First-principles data

- α-cristobalite SiO2(101) with 4.9 single silanols per nm², surface O atom (bonded to Si, and to Si of the adsorbate; level with the adsorbate-free surface's top heavy atom) beside the adsorbed product of the step O-H* + SiMe3(NC4H8) → O-SiMe2(NC4H8)* + CH4, coverage 0.61 per nm²: HSE06 ΔSCF on r2SCAN+rVV10 geometries (remark: its lab check passed, but had no case like this; the product may have lower forms) core-level O 1s binding energy (from the vacuum level of the adsorbate-free surface, calibrated to one measured line) 537.61 eV, core-level O 1s binding-energy shift (relative to the substrate's own line) -0.34 eV